Computed values

A defect pair of a carbon-for-oxygen substitution and a titanium-for-zirconium substitution in baddeleyite (ZrO2) (charge +1, spin 1/2, on the O site with 3 Zr at a mean 2.09 Å, about C1 symmetry, nucleus: Zr with 6 O at 2.04 to 2.28 Å and 1 C at 2.69 Å, 2.69 Å from the atom with the most spin) was studied in HSE06 hybrid DFT (remark: hardly checked against measurements for such a metal; this charge is never the stable one; the isotropic part lacks core polarization), where its ⁹¹Zr anisotropic hyperfine coupling constant b (A∥ = a + 2b) equals -2.16 MHz. Within r2SCAN on HSE06 geometries, a defect pair of a carbon-for-oxygen substitution and a gallium-for-hafnium substitution in HfZrO4 (space group Pc) (polar orthorhombic phase, Hf and Zr in alternate (001) planes, charge 0, spin 1/2, on the O site with 2 Hf and 1 Zr at a mean 2.11 Å, about C1 symmetry, nucleus: Zr with 7 O at 2.03 to 2.83 Å and 1 C at 2.31 Å, 2.31 Å from the atom with the most spin) (remark: this charge is never the stable one; the isotropic part lacks core polarization; in a test radical the isotropic part was over 25% off the all-electron value) is found to have a ⁹¹Zr anisotropic hyperfine coupling constant b (A∥ = a + 2b) of -0.57 MHz.